DFT results

- O3-NaScO2 [R-3m]: PBEsol (remark: doubtful: two programs disagree under PBEsol) calculated Eg 3.99 eV
- MgRuO4 [I41/amd]: LDA (remark: doubtful: it includes the strain energy of another functional's geometry) formation energy -1.58 eV/atom
- Bi2AlS4I [C2/m], +2% equibiaxial strain in (001): HSE06 energy at which optical absorption first reaches 10 per micrometre 2.957 eV, power reflection coefficient at 589 nm 27.70 %, real refractive index (589 nm) 3.222, extinction coefficient κ (λ = 589 nm) 0.002, real refractive index (193 nm) 1.235, extinction coefficient κ (λ = 193 nm) 1.643
- TaAsS [Immm]: PET-MAD-S 1.6 (machine-learned potential) arithmetic mean of the Voigt and Reuss shear moduli 73.10 GPa, Hill-averaged Young's modulus 183.7 GPa, Hill-averaged Poisson ratio 0.257, polycrystalline longitudinal sound velocity 4.958 km s⁻¹, aggregate shear-wave velocity VS 2.837 km s⁻¹, Debye temperature from elastic constants 361.1 K
- K2ZrTaN6 [Fm-3m]: PBEsol electronic DOS in a window of about ±0.2 eV centered on the Fermi energy 1.183 states/eV per atom, elastic constant C11 301.5 GPa, elastic constant C12 40.09 GPa, elastic constant C44 -4.41 GPa
- Ag2ZnSnS3Te [Cm], +1.5% shear strain between [100] and [010]: SG4 energy relative to the unstrained structure 0.136 meV atom⁻¹, tangential stress 0.115 GPa
- TlGaSTe [P3m1]: r2SCAN+rVV10 electronic DOS in a window of about ±0.2 eV centered on the Fermi energy 0.084 states/eV per atom
- ordered Ga2Si1.5Ge0.5O7 [R-3m]: mBJ CBM effective mass 0.38 mₑ